Calculations on trigonal Ga4NP3 (No. 156) (+1% axial strain in the [1-100] direction) with r²SCAN yield a mean transverse strain of -0.255 %.
With HSE, we obtain for tetragonal Sr2AlNbO6 (strontium aluminum niobate) (No. 123) (+2% axial strain in the [001] direction) a mean transverse strain of -0.442 %.
Calculations on rhombohedral CdNaF3 (No. 161) (-1% axial strain in the [11-20] direction) with HSE yield a mean transverse strain of 0.391 %.
With r²SCAN, we obtain for hexagonal CdPbSe2 (No. 186) (-4.5% axial strain in the [11-20] direction) a mean transverse strain of 1.432 %.
With HSE, we obtain for wurtzite BeO (P63mc) (-1.2% uniaxial strain along [1-100]) a mean transverse strain of 0.236 %.
Calculations on trigonal Ga2Co3Mn (No. 164) (-1.2% axial strain in the [1-100] direction) with r²SCAN yield a mean transverse strain of 0.358 %.
Calculations on ε-tantalum mononitride (No. 189) (+1% axial strain in the [1-100] direction) with r²SCAN yield a mean transverse strain of -0.249 %.
Calculations on SrAg3Al2 (P6/mmm) (+3% uniaxial strain along [0001]) with r²SCAN yield a mean transverse strain of -0.936 %.
Calculations on trigonal SnPb5S3Te3 (No. 156) (-2.4% axial strain in the [0001] direction) with HSE yield a mean transverse strain of 0.809 %.
With r²SCAN, we obtain for tetragonal trinickel phosphide (-2.4% axial strain in the [001] direction) a mean transverse strain of 0.967 %.
Calculations on trigonal PtSnTiSe6 (No. 156) (+2% axial strain in the [1-100] direction) with r²SCAN+D3(BJ) yield a mean transverse strain of -0.674 %.
Calculations on trigonal SiC (silicon carbide) (No. 156) (+1% axial strain in the [1-100] direction) with HSE yield a mean transverse strain of -0.140 %.